{"compound": "zinc-blende boron phosphide", "system": "beryllium substituting for boron (BeB), charge -1", "method": "PBEsol", "Be-P bond length (4 nearest P atoms) [angstrom]": 2.03, "radial force constant kr between Be and each of its 4 nearest P neighbours [eV/Å²]": 9.7}